Calculations on Hf substituting for In (site 2 of 5) in In5Al2PAs6 (Imm2) (1 in 10) with HSE06 yield a theoretical gap between the highest occupied and lowest unoccupied levels of 0.000 eV.
With r2SCAN, we obtain for SrMg5In6(010) surface (Cmmm) (21.2 Å film) a work function Φ of 3.81 eV.
Calculations on Sn-site Bi (site 1 of 2) in a sheet of Sn3Se4 (1 in 12) with LDA (remark: doubtful: it includes the strain energy of another functional's geometry) yield a substitutional energy of 0.31 eV.
With r2SCAN, we obtain for Mg2LaSi2 (P4/mmm) an a-axis lattice constant of 4.317 Å and a lattice parameter c of 5.826 Å.